DFT results

When the reaction O-W(NtBu)2(NMe2)* + H → O-W(NtBu)2(NMeCH2)* + H2 (hydrogen abstraction by a radical; following O-H* + W(NtBu)2(NMe2)2 → O-W(NtBu)2(NMe2)* + HNMe2; the grafted W is bonded to one O of the surface) on hydroxylated α-cristobalite SiO2(101) (single silanols, 4.9 OH/nm²) (in-plane supercell area of 1.63 nm²) is calculated with HSE06-D3(BJ)//r²SCAN+rVV10 (remark: not checked against measurements), the activation energy from the adsorbed state is 0.07 eV, the energy of the activated complex with the isolated reactants taken as zero is 0.13 eV, the backward activation energy from the adsorbed product complex is 0.66 eV and the maximum rise in energy from any state to a later one on the full reaction and desorption profile is 0.13 eV.